First-principles data

r²SCAN run on InGaZnO4 in the amorphous state, In atom (bonded to 5 O; 3.21 Å from the defect) at interstitial H (charge +1; as a hydroxyl; nearest metals In at 2.4 Å, In at 2.7 Å, Zn at 2.8 Å, Ga at 2.8 Å and In at 2.9 Å) (remark: such values missed their lab check, which had only other elements; a learned potential made the glass) finished: ¹¹⁵In NMR quadrupolar coupling parameter C_Q = -210 MHz, asymmetry parameter η of the electric field gradient tensor = 0.80